{"compound": "Bi3Sb3Se5S4", "system": "nanosheet", "method": "PBEsol+D3(BJ)", "remark": "doubtful: it includes the strain energy of another functional's geometry", "ΔEf [eV atom⁻¹]": -0.24}
{"compound": "GaAgBeS3", "space_group": "P-1, No. 2", "method": "DFT-PBE", "remark": "doubtful: it includes the strain energy of another functional's geometry", "ΔEf [eV atom⁻¹]": -0.55}
{"compound": "Sc9GaY2N12", "space_group": "C2/m, No. 12", "method": "DFT-PBEsol", "remark": "doubtful: it includes the strain energy of another functional's geometry", "ΔEf [eV atom⁻¹]": -1.84}
{"compound": "Li2PbO3", "space_group": "C2/c", "method": "MACE-MPA-0 (machine-learned potential)", "ΔEf [eV atom⁻¹]": -1.58}